Calculated properties

Q: What does HSE06 on r2SCAN geometries give for a Zn atom (bonded to 4 O; 3.72 Å from the defect) at interstitial H (charge -1; as H on metal; nearest metals Zn at 1.6 Å, Zn at 1.7 Å, In at 2.3 Å, Ga at 3.3 Å and Zn at 3.5 Å) in low-density amorphous InGaZnO4 (5.53 g/cm³) (remark: such values missed their lab check; a learned potential made the glass; usually not the lowest form at this charge)?
A: The ⁶⁷Zn quadrupole coupling constant (C_Q) is 29.6 MHz.